First-principles data

In2Sc3YN6 (Pmmm, no. 47) by LDA (remark: doubtful: it includes the strain energy of another functional's geometry) → energy of mixing from Sc2InN3 and Y2InN3 in the Pmmm structure 32.19 meV/atom